diamond cubic Si (Fd-3m, No. 227), pair made of substitutional In and substitutional Al, charge -1, spin 1/2, about C3v symmetry, nucleus: Si with 3 Si at 2.33 to 2.34 Å and 1 In at 2.52 Å, 4.17 Å from the atom with the most spin, mean of 3 alike | DD-PBE0 on HSE06 geometries (remark: the isotropic part lacks core polarization) | isotropic ²⁹Si hyperfine coupling a -4.83 MHz | axial ²⁹Si hyperfine coupling b (A∥ = a + 2b) -3.49 MHz